MgNb2O6 [P-3]; r²SCAN; bulk modulus K: 124 GPa
Au5Cu2Pt [P4/mmm, tetragonal]; r²SCAN; bulk modulus K: 170 GPa
Zr2GeSi3 [Amm2, orthorhombic]; r²SCAN; bulk modulus K: 126 GPa
L21 MnRh2Ge; r²SCAN; bulk modulus K: 209 GPa
CuKRb4O3 [Immm, orthorhombic]; r²SCAN+rVV10; bulk modulus K: 30 GPa
TiWSiO12P2 [P-1, triclinic]; r²SCAN+U+rVV10; bulk modulus K: 56 GPa
WP8O14 [R-3m, rhombohedral]; r²SCAN; bulk modulus K: 41 GPa
Hf4Y3KSb2Te2O24 [P-3, trigonal]; r²SCAN; bulk modulus K: 94 GPa
Zr2VW2ReO16 [P-1]; r²SCAN+rVV10; bulk modulus K: 65 GPa
ZnCu16Gd7O32 [P1, triclinic]; r²SCAN+U; bulk modulus K: 156 GPa
IrGe2 [I41/acd, tetragonal]; r²SCAN; bulk modulus K: 169 GPa
IrPdO4 [P2/m, monoclinic]; r²SCAN; bulk modulus K: 199 GPa
V2Co2O7 [P21/c, monoclinic]; r²SCAN; bulk modulus K: 114 GPa
Mg2NdSbO6 [R-3, rhombohedral]; r²SCAN; bulk modulus K: 140 GPa
ErNiIn [P-62m]; r²SCAN; bulk modulus K: 98 GPa
Rb2Si4O9 [P63/m, hexagonal]; r²SCAN; bulk modulus K: 101 GPa